DFT results

crystal	space group	case	method	electron mobility from full matrix elements [cm²/(V s)]
orthorhombic Zn2AlPSe2	Cmc2_1	carriers: electrons	full matrix elements in PBEsol, on HSE06's bands	760